the gas-phase dissociation In(EtCp)Me⁺ → InMe + EtCp⁺
functional: ωB97M-V//ωB97X-D3(BJ)
remark: not checked against measurements; a ground state's spin is unsure
dissociation energy at 0 K: 3.39 eV

overlayer of chlorine adatoms on the ZrSi2(021) slab terminated by Si (bulk axes c < a < b), A = 0.92 nm²
functional: r2SCAN+rVV10//rev-vdW-DF2
remark: not checked against measurements; the surface itself rearranges; at best metastable in rev-vdW-DF2; may be far too high, as forms that rebuild the surface were set aside
mean formation energy per adsorbate (12.0 per nm², against Cl2(g)): -1.93 eV

CoCp2 adsorbed on bare amorphous InGaZnO4, 0.86 intact molecules per nm²
functional: r2SCAN+rVV10
remark: not checked against measurements; the gap nearly closes, so it's sensitive to the cell and method; one small patch, and a learned potential made the glass
adsorption energy (negative if bound): -1.66 eV

monoclinic hafnium oxide in P21/c, #14, vacant oxygen site adjacent to magnesium at the hafnium position, charge -1, spin 1/2, on the O site with 3 Hf at a mean 2.08 Å, about C1 symmetry, nucleus: O with 2 Hf at 1.99 to 2.01 Å and 1 Mg at 2.11 Å, 3.63 Å from the atom with the most spin
functional: HSE06 hybrid DFT
net p spin on the atom (in its PAW sphere): 0.010 electrons

anatase (titanium dioxide), tin at the titanium position, charge +1, spin 1/2, about C2v symmetry, nucleus: Sn with 6 O at 2.00 to 2.19 Å, part of the defect, 2.19 Å from the atom with the most spin
functional: r2SCAN on HSE06 geometries
remark: the isotropic part lacks core polarization
isotropic ¹¹⁹Sn hyperfine coupling a: 142 MHz
axial ¹¹⁹Sn hyperfine coupling b (A∥ = a + 2b): 5.05 MHz

gas-phase dissociative ionization e⁻ + SiMe2(iPr) → SiMe(iPr) + CH3⁺ + 2 e⁻
functional: PBE0-D3(BJ)//ωB97X-D3(BJ)
remark: not checked against measurements
thermochemical threshold energy at 0 K: 12.84 eV

atomic H on the stepped Ir(211) surface, H coverage 9.6 atoms/nm² (7 per cell), most weakly bound adatom at its most stable site, the rest staying adsorbed
functional: rev-vdW-DF2
vibrational frequency of H in the fixed host (lowest of three modes): 577 cm⁻¹
vibrational frequency of H in the fixed host (middle of three modes): 925 cm⁻¹
vibrational frequency of H in the fixed host (highest of three modes): 1409 cm⁻¹

Ti at the Rh Σ11 (113) symmetric tilt GB with [1-10] tilt axis (fcc), 1 solute atom per 0.84 nm²
functional: RPBE
remark: the same calculation in r2SCAN missed its lab check
segregation energy from a substitutional site in bulk Rh (negative if bound) (most stable site): -0.04 eV

the reaction WOBr2* → WOBr* + Br* on W(110)
functional: RPBE//rev-vdW-DF2
remark: an earlier saddle may be higher; the top lies below the separated reactants or products
activation barrier from the adsorbed reactant: -0.32 eV

aqueous cleavage of the Si-N bond of Si(OH)3-NHSiH3 (a cluster model of silicon nitride) by water (helped by acetic acid), extra explicit waters: 3, etchant: 1 M, mechanism: associative
functional: ωB97M-V/C-PCM//B3LYP-D4
remark: this method missed its lab check; ωB97M-V's Si-N barriers are far below those from measured etch rates
Gibbs energy barrier at 25 °C (largest rise from the reactants or any minimum reached first): 51.7 kJ/mol
log10 of the Eyring rate per bond in s⁻¹ (25 °C, 1 mol/L of etchant): 3.7

adsorbed ClF3 on CH3-terminated amorphous SiO2, with 4.1 CH3 per nm² bonded to surface Si, coverage 0.69 per nm², reacted: split into FCl (unbound), CH3F (with CH3 from the surface, unbound) and F (on Si), 2 Cl-F bonds opened
functional: HSE06-D3//r2SCAN+rVV10
remark: not checked against measurements; one small patch, and a learned potential made the glass; other products may be lower
reactive adsorption energy from the gas (negative if exothermic): -6.20 eV

wurtzite AlN with In on 50% of the cation sites, stress-free, one quasi-random Al24In24N48 cell, lowest unconstrained path found for polarization reversal in 48 formula units
functional: r2SCAN+rVV10
remark: not checked against measurements
switching barrier: 95.4 meV per formula unit

a-In–Ga–Zn–O with cation ratio In:Ga:Zn = 1:1:2, O atom (bonded to 2 In and 2 Zn at 1.91 to 2.28 Å), pristine structure from quench run 3
functional: r2SCAN with semicore states
remark: such values missed their lab check; a learned potential made the glass
quadrupole coupling C_Q of ¹⁷O: -2.68 MHz

diamond cubic Si in Fd-3m, interstitial Rh, net spin 1 μB at charge 0 and 0 μB at charge -1
functional: DD-r2SCAN
transition level above valence band (0/-1): 0.55 eV
transition level below conduction band (0/-1): 0.60 eV

Ni on Mo's site in free-standing monolayer 2H-MoSe2
functional: HSE06 hybrid DFT
remark: the defect holds the carrier little better than the perfect sheet does; such values missed their lab check
transition level above valence band (-1/-2): 2.07 eV
transition level below conduction band (-1/-2): -0.09 eV
transition level relative to the vacuum level (-1/-2): -3.65 eV

amorphous In-Ga-O with In:Ga = 1:1, O atom (bonded to 1 In and 2 Ga at 1.84 to 2.08 Å), pristine structure from quench run 1
functional: HSE06 on r2SCAN geometries
remark: such values missed their lab check; a learned potential made the glass
quadrupole coupling C_Q of ¹⁷O: 5.72 MHz